Within LDA, Al$_{2}$Zn$_{2}$Ca (I4/mmm, no. 139) is found to have a θ$_{D}$ from elastic constants of 414.5 K.
A Mg$_\text{V}$ center (site 1 of 3) in V$_{3}$TiO$_{6}$ (R3m, no. 160) (substituted fraction x = 1/9) was studied in r²SCAN (remark: doubtful: the cells may be in different spin or electronic states, so their differences needn't come from the stated change), where its electronic density of states near the Fermi level (within about 0.4 eV) equals 0.311 states/eV per atom.
A N$_\text{Se}$ center (site 1 of 2) in NbSe$_{2}$ (P6$_{3}$/mmc, no. 194) (x_N = 3.12%) was studied in r²SCAN+D3(BJ), where its unit-cell parameter a equals 3.464 Å, its cell parameter along the c axis equals 25.00 Å, its mean dopant-site bond length (CN = 3) equals 2.005 Å and its change in average atomic volume equals -0.478 %.
Within GGA-PBEsol, Ni$_{7}$Rh$_{3}$ (C2/m, no. 12) is found to have an E$_{form}$ of 0.05 eV atom⁻¹.
Within GGA-PBEsol, a Tl$_\text{Al}$ center (13-fold site) in Al$_{3}$FeMn$_{2}$ (P4/mmm, no. 123) (substituted fraction x = 1/12) is found to have an electronic density of states near the Fermi level (within about 0.4 eV) of 0.868 states/eV per atom, a near-E$_{F}$ spin polarization of -42.60 %, a total magnetization of the cell of 17.2 μ_B and a max. atomic spin moment m$_{s}$ of 2.068 μ_B.
Sn$_{3}$Ge$_{4}$Se$_{2}$Te$_{5}$ (Cm, no. 8) was studied in LDA, where its calculated HOMO-LUMO gap equals 0.106 eV.
Within HSE03, a (10$\bar{1}$0) slab of Al$_{3}$PtCo$_{2}$Zr$_{3}$ (P$\bar{6}$2m, no. 189) (6.0 Å thick film) (remark: doubtful: it includes the strain energy of another functional's geometry) is found to have a surface energy per unit area of 2.22 J/m^2.
The (001) surface of TlO4Br (Pnma) (11.4 Å film) was studied in sX-LDA, where its calculated minimum direct band gap equals 4.807 eV.
Within PET-MAD-S 1.6 (machine-learned potential), Cu$_{2}$Pd$_{3}$Mg (P$\bar{3}$m1, no. 164) is found to have a C$_{44}$ of 37.06 GPa, a ν (Hill average) of 0.350, a longitudinal wave velocity of the polycrystalline aggregate of 4.375 km/s, a S-wave velocity of the polycrystalline material of 2.101 km/s and a θ$_{D}$ from elastic constants of 292.1 K.
PtPd$_{3}$Zr$_{3}$As$_{4}$ (Cm, no. 8) was studied in PET-MAD-S 1.6 (machine-learned potential), where its E$_{form}$ equals -0.83 eV atom⁻¹.
Within LDA, a (10$\bar{1}$0) slab of MoY$_{6}$Sb$_{2}$ (P$\bar{6}$2m, no. 189) (21.0 Å thick film) is found to have an electronic density of states near the Fermi level (within about 0.2 eV) of 0.842 states/eV per atom.
MoN (P6$_{3}$/mmc, no. 194) was studied in MS2, where its electronic density of states near the Fermi level (within about 0.4 eV) equals 0.391 states/eV per atom.
A (10$\bar{1}$0) slab of 211 MAX phase AlHf$_{2}$C (11.2 Å thick film) was studied in r²SCAN+D3(BJ), where its vacuum work function equals 3.87 eV.
Within r²SCAN, a (010) slab of ordered Mg$_{0.5}$Cd$_{0.5}$S (Pmc2$_{1}$, no. 26) (7.0 Å thick film) is found to have an electron affinity χ of 3.76 eV.
A (11$\bar{2}$0) slab of Al$_{2}$Ga$_{3}$N$_{2}$As$_{3}$ (R3m, no. 160) (5.5 Å thick film) was studied in GGA-PBEsol, where its avg. NN distance r$_{NN}$ equals 2.160 Å, its z$_{max}$ − z$_{min}$ of the slab's atomic positions equals 4.663 Å and its minimum distance between any two atoms equals 1.854 Å.
Within r²SCAN, a neutral O vacancy in 2H-AgNiO2 (P63/mmc) (32-atom cell) (remark: doubtful: the cells may differ in a second way, such as a distortion that only some of them made, so their differences needn't come from the stated change) is found to have a maximum host-atom displacement of 0.230 Å.
C15 ThMg$_{2}$ was studied in HSEsol, where its electronic density of states near the Fermi level (within about 0.4 eV) equals 0.781 states/eV per atom.
Au$_{2}$Ni (I4/mmm, no. 139) was studied in r²SCAN, where its electronic density of states near the Fermi level (within about 0.2 eV) equals 0.835 states/eV per atom and its average Fermi velocity equals 3.658 10⁵ m/s.
Ti$_{2}$HfGeO$_{8}$ (Pm, no. 6) was studied in DD-PBE0, where its calculated largest eigenvalue gap in the neighborhood of the Fermi level equals 5.580 eV and its calculated HOMO-LUMO gap equals 5.580 eV.
The (100) surface of Ga3N2P (Imm2) (10.2 Å film) was studied in BEEF-vdW, where its IP equals 5.69 eV.
Within v2-sregTM, TiCo2 (Pnma) is found to have an electronic density of states near the Fermi level (within about 0.4 eV) of 0.753 states/eV per atom, a near-E$_{F}$ spin polarization of -17.43 % and a max. atomic spin moment m$_{s}$ of 0.880 μ_B.
Within r²SCAN, a Ti$_\text{Fe}$ center (site 2 of 2) in orthorhombic FeSi$_{2}$ (substituted fraction x = 1/8) is found to have an energy of substitution of 2.00 eV.
Within r²SCAN+rVV10, a (001) slab of MoNbSi (Pnma, no. 62) (12.0 Å thick film) is found to have a vacuum work function of 4.58 eV.
ordered PbSe$_{0.75}$Te$_{0.25}$ (P2$_{1}$/m, no. 11) was studied in GGA-PBEsol, where its E$_{form}$ equals -0.48 eV atom⁻¹.
An Y$_\text{Sr}$ center in Pt$_{4}$SrP$_{6}$ (C2/c, no. 15) (substituted fraction x = 1/4) was studied in optPBE-vdW, where its energy of substitution equals 0.03 eV.
Within LDA, a film, in (100) orientation, of Ba$_{2}$As (slab thickness of about 10 Å) is found to have a vacuum work function of 2.25 eV.
Within r²SCAN+D3(BJ), BiSb$_{3}$S$_{2}$Se$_{4}$ (Pm, no. 6) is found to have an average distance from Sb to its 6 nearest neighbors of 2.886 Å and an average distance from Bi to its 6 nearest neighbors of 2.944 Å.
Within vdW-DF2, a film, in (010) orientation, of MoTaSi (approximately 12 Å in thickness, {100}-oriented in the parent tetragonal frame, niobium in place of the outermost tantalum) is found to have a vacuum work function of 3.77 eV.
A (010) slab of ZrSnS$_{3}$ (Pnma, no. 62) (5.5 Å thick film) was studied in LDA (remark: doubtful: it includes the strain energy of another functional's geometry), where its surface energy per unit area equals 0.73 J/m^2.
Within GGA-PBEsol, a (100) slab of CuAg$_{2}$Mg (I$\bar{4}$m2, no. 119) (3.9 Å thick film) is found to have a surface energy per unit area of 1.15 J/m^2.
AlSiS$_{3}$ (P$\bar{3}$1m, no. 162) was studied in HSE, where its Hill-averaged shear modulus G$_{H}$ equals 47.97 GPa, its VRH-averaged elastic modulus E equals 118.4 GPa, its C$_{11}$ equals 175.0 GPa, its C$_{12}$ equals 49.13 GPa, its C$_{13}$ equals 34.92 GPa and its C$_{33}$ equals 105.1 GPa.
Within MACE-MPA-0 (machine-learned potential), GaTlS$_{2}$ (I222, no. 23) (remark: doubtful: the cell and its end members may not have kept one structure) is found to have an energy relative to the composition-weighted average of TlS and GaS in their I4/mcm forms of 17.35 meV atom⁻¹.